PtPdAgGa (P4mm), tin at the gallium position, substituted fraction x = 1/8; HSEsol; density of states within about 0.4 eV of the Fermi energy: 0.205 states/eV per atom